DFT results

crystal  space group  case  functional  remark  result
AsIn3PSb  P3m1, no. 156  -  GGA-PBE  -  lowest zone-centre optic mode frequency (negative when imaginary) 31.91 1/cm
Cd5Mg5S2Se8  Cm, no. 8  -  GGA-PBE  -  harmonic mean of the directional hole effective masses 0.415 m0
ordered Ge0.75Sn0.25  P21/m, no. 11  -  r²SCAN  -  formation enthalpy 0.10 eV per atom
CdGe4Mg3O8  Pm, no. 6  -  optB88-vdW  -  calculated VBM–CBM gap 1.34 eV
N2SiZn  P3m1, no. 156  +0.75% shear strain between [11-20] and [1-100]  mBJ  -  calculated VBM–CBM gap 1.19 eV
CuNi  P4/nmm, no. 129  -  GGA-PBE  -  average volume per atom 11.4 A^3/atom
N4Sn3  I-43d, no. 220  -  r²SCAN  -  average volume per atom 14.9 A^3/atom
O6Pb2SnZr  Fm-3m, no. 225  -  GGA-PBE  -  formation enthalpy -1.91 eV per atom
BrCrO  -  two-dimensional structure, on the lattice of CrOCl  r²SCAN  -  me* 1.16 m0
BiCl12Cs4Ta  P-3m1, no. 164  -  PW91  -  average volume per atom 35.3 A^3/atom
ordered GaTe0.75Se0.25  P-3m1, no. 164  P-3m1 order with 0% unlike pairs  PBE+D3(BJ)  -  energy relative to the P3m1 ordering -0.033 meV atom⁻¹
MgGe2TeO6  Fm-3m  -  SevenNet-l3i5 (machine-learned potential)  -  formation enthalpy -1.10 eV per atom
Mg2Ni3P  R-3m  -  GGA-PBE  -  density of states N(E) averaged over approximately EF ± 0.2 eV 0.527 states/eV per atom
CsF12Rb3V2  P-4m2, no. 115  -  PBE+U  -  maximum site-projected spin moment 0.980 μB
ordered Sn0.125Si0.875C  P3m1, no. 156  -  HSE06@PBE  -  calculated VBM–CBM gap 1.74 eV
CuNiSn2  P-6m2, no. 187  -  PET-OMat-S (machine-learned potential)  -  average volume per atom 18.3 A^3/atom
HfTi2VSi4  Pmm2  -  GGA-PBE  -  density of states N(E) averaged over approximately EF ± 0.2 eV 0.551 states/eV per atom
O2Sc2Se  I4/mmm, no. 139  -  rSCAN  -  me* 3.13 m0
FeCoB2  Amm2  +4.5% shear strain between [001] and [100]  GGA-PBE  -  calculated VBM–CBM gap 0.00 eV
ordered InP0.4As0.6  Imm2, no. 44  -  r²SCAN  -  formation enthalpy -0.38 eV per atom
InSn  P63/mmc, no. 194  -  GGA-PBE  without LO-TO splitting  maximum zone-center phonon frequency (no LO-TO splitting) 116 1/cm
CdI8Na6  Fm-3m, no. 225  -  HSE  -  calculated direct band gap 3.654 eV
MgCu2-type Al2Sr  -  -  LAK  -  density of states N(E) averaged over approximately EF ± 0.2 eV 0.440 states/eV per atom
ordered PtS0.5Se1.5  Cm, no. 8  -  r²SCAN  doubtful  density of states N(E) averaged over approximately EF ± 0.2 eV 0.130 states/eV per atom